With AM05, we obtain for ordered Zr0.5Ti0.5C (P-3m1, no. 164) a density of states within about 0.2 eV of the Fermi level of 0.136 states/eV per atom.

With DFT-PBEsol, we obtain for FeRh3Al2 (P4/mmm) (-3% uniaxial strain along [100]) (remark: without LO-TO splitting) a highest zone-center phonon of 385 cm-1.

Calculations on ordered Ga0.75Al0.25N (P-43m, no. 215) (+2.4% biaxial strain in the (001) plane) with DFT-r2SCAN yield a lowest optical phonon at the zone centre (negative if imaginary) of 185.5 cm⁻¹, a mean lattice thermal conductivity at 300 K of 108.0 W/(m K), a lattice thermal conductivity across the c axis at 300 K of 110.6 W/(m K), a lattice thermal conductivity along the c axis at 300 K of 102.8 W/(m K) and a mean lattice thermal conductivity at 300 K with a single isotope of each element of 117.3 W/(m K).

With EAM (force field), we obtain for Ta4AlW5 (P4/mmm, no. 123) (+1% biaxial strain in the (001) plane) a lowest optical phonon at the zone centre (negative if imaginary) of 47.34 cm⁻¹.

Calculations on Ba2CuO3 (Immm) with DFT (LDA) yield a volume of 16.2 Å³/atom.

With DFT-r2SCAN, we obtain for RbMgSbCl6 (P312, no. 149) an electron effective mass of 1.44 m_e.

Calculations on CsPbIrH6 (P3m1, no. 156) (on the lattice of RbPbIrH6) with DFT-PBEsol yield a lowest optical phonon at the zone centre (negative if imaginary) of 46.31 cm⁻¹, a mean electronic relative permittivity of 5.740, a long-wavelength refractive index (mean over directions) of 2.396 and a birefringence (extraordinary less ordinary index) of -0.482.

Calculations on ordered In0.5Ga0.25Al0.25Sb (Amm2, no. 38) with DFT-PBEsol yield an elastic Debye temperature of 222.1 K.